DFT results

We ran PBEsol+D3(BJ) on an isolated sheet of SSb₂SeTe (two layers, turned 180°, Te over Sb) (remark: doubtful) and found that its ionization energy is 5.79 eV.
When an isolated sheet of STeW (two layers, turned 180°, S over Te) is calculated with LDA (remark: doubtful), the ionization energy is 3.37 eV.
When an isolated sheet of stannic sulfide (SnS₂) is calculated with r²SCAN+rVV10, the ionization energy is 7.07 eV.
We ran r²SCAN+D4 on a sheet of BiSbTe3 (two layers, turned 180°, Te over a deeper Te) (remark: doubtful) and found that its ionization energy is 4.82 eV.
We ran LDA on a sheet of WS2 (two layers, parallel, S over S) and found that its ionization energy is 5.81 eV.
We ran r²SCAN+D3(BJ) on an isolated sheet of gallium monosulfide (GaS) (two layers, parallel, S over Ga) and found that its ionization energy is 6.16 eV.
When an isolated sheet of SSeW (two layers, turned 180°, S over W) is calculated with HSE06@PBE (remark: doubtful), the ionization energy is 4.50 eV.
We ran LAK on a sheet of InGaS2 (two layers, turned 180°, S over a hollow) (remark: doubtful) and found that its ionization energy is 6.73 eV.
When an isolated sheet of BiSbSeTe₂ (two layers, turned 180°, Te over Se) is calculated with PBE+D3(BJ) (remark: doubtful), the ionization energy is 5.41 eV.
We ran LDA on an isolated sheet of molybdenum(IV) telluride (MoTe₂) and found that its ionization energy is 5.09 eV.
When an isolated sheet of calcium dichloride (CaCl₂) (two layers, parallel, Cl over Ca) is calculated with optB88-vdW, the ionization energy is 8.14 eV.
We ran PBE+D3(BJ) on an isolated sheet of tungsten(IV) selenide (WSe₂) (two layers, turned 180°, Se over Se) and found that its ionization energy is 5.07 eV.